Computed values

Crystal  Functional  Pt-O distance in the transition state (breaking bond) [Å]  Magnitude of the transition state's imaginary frequency (rigid slab) [cm-1]  Net Bader charge on the adsorbate in the transition state [e]  Zero-point correction to the forward barrier [eV]
reaction PtO(MeCp)* → Pt(MeCp)* + O* on Pt(111)  rev-vdW-DF2  2.42  170  -0.38  -0.04